Calculated properties

crystal	system	functional	remark	result
In/Ta co-substituted Pca2₁ Hf0.5Zr0.5O2 (In on 3.12% of cation sites, Ta on 3.12% of cation sites)	all stresses relaxed to zero, one SQS model Hf15Zr15InTaO64, homogeneous (not domain-wall) switching with polar and spacer layers swapped	HSE06 on r2SCAN+rVV10 geometries	another path to the same state is lower	computed bandgap energy (at the transition state) 5.79 eV
tetragonal Hf0.5Zr0.5O2 in P42/nmc with La at 6.25% and Al at 6.25% of the cation sites and O vacancies at 3.12% of the O sites for charge neutrality	unstressed, disorder represented by a single Hf14Zr14La2Al2O62 quasirandom cell	GGA-PBEsol	not checked against measurements; the tetragonal cell is distorted, and is tetragonal only on average	computed bandgap energy (counting any defect levels) 3.94 eV
P42/nmc tetragonal HfO2, Sr on 3.12% of cation sites, compensating O vacancies on 1.56% of O sites	lattice-matched to the polar phase's (111) plane under +2% biaxial strain, own minimum-energy orientation, cation disorder from a single Hf31SrO63 SQS	r2SCAN meta-GGA	not checked against measurements; the tetragonal cell is distorted, and is tetragonal only on average	computed bandgap energy (counting any defect levels) 4.74 eV
Gd-doped wurtzite AlN with Gd on 8.33% of cation sites	(0001) layer under equibiaxial strain of -1%, one Al44Gd4N48 special quasi-random cell, domain-wall-free polarity inversion through the h-BN-like layered structure	HSE06 on r2SCAN+rVV10 geometries	4f levels left out	computed bandgap energy (at the transition state) 3.66 eV
tetragonal Hf0.5Zr0.5O2 in P42/nmc with La at 6.25% and Y at 6.25% of the cation sites and O vacancies at 3.12% of the O sites for charge neutrality	unstressed, disorder represented by a single Hf14Zr14La2Y2O62 quasirandom cell	r2SCAN+rVV10	not checked against measurements	computed bandgap energy (counting any defect levels) 4.59 eV
hexagonal wurtzite Al0.75Sc0.25N with a cation-site Zn fraction of 8.33% and an anion-site O fraction of 8.33%	unstressed, disorder represented by a single Al32Sc12Zn4N44O4 quasirandom cell	GGA-PBEsol	the same calculation in HSE06 missed its lab check	computed bandgap energy (counting any defect levels) 3.04 eV
HfO2, tetragonal, S.G. P42/nmc, 6.25% of cation sites occupied by Ce	lattice-matched to the polar phase's (001) plane under -2% biaxial strain, own minimum-energy orientation, cation disorder from a single Hf30Ce2O64 SQS	GGA-PBEsol	not checked against measurements	computed bandgap energy (counting any defect levels) 2.33 eV
(Na, Ga) co-doped layered hexagonal ZnO with 25% Na and 25% Ga on the cation sites, layers held flat	unstressed, disorder represented by a single Zn24Na12Ga12O48 quasirandom cell	GGA-PBEsol	the same calculation in HSE06 missed its lab check	computed bandgap energy (counting any defect levels) 0.49 eV
perovskite SrTiO3 with 1 Hf for Ti in 4 formula units	(001) film clamped to the lattice of SrRuO3, space group P4	r2SCAN+rVV10	not checked against measurements; functionals give different space groups; for one orientation of the dopants	computed bandgap energy 2.46 eV
polar orthorhombic (Pca21) ZrO2 with Gd on 6.25% of the cation sites and compensating vacancies on 1.56% of the O sites	lattice-matched to the polar phase's (001) plane under -3% biaxial strain, own minimum-energy orientation, cation disorder from a single Zr30Gd2O63 SQS	HSE06 on r2SCAN+rVV10 geometries	not checked against measurements; 4f levels left out	computed bandgap energy (counting any defect levels) 5.02 eV
polar Pca2₁ phase of Hf0.5Zr0.5O2 with 6.25 cat.% Ce	(001) film, equibiaxial strain -2%, one SQS realization, cell contents Hf15Zr15Ce2O64	HSE06 on r2SCAN+rVV10 geometries	not checked against measurements	computed bandgap energy (counting any defect levels) 4.13 eV
5-layer stack of H-MoTe2 in AbA BcB AbA BcB AbA stacking	sites labeled bottom to top, uppercase for anions and lowercase for cations	HSE06 on r2SCAN+rVV10 geometries	not checked against measurements	computed bandgap energy 1.34 eV